{"compound": "Zr₃GeO₈", "space_group": "I4̄2m", "system": "(001) surface, top layer 2 O, then 2 Zr, from the bulk band edges", "method": "HSE06", "E_vac − E_VBM [eV]": 8.78}
{"compound": "TbMgNi", "space_group": "Cmcm", "method": "r2SCAN", "formation enthalpy [eV per atom]": -0.31}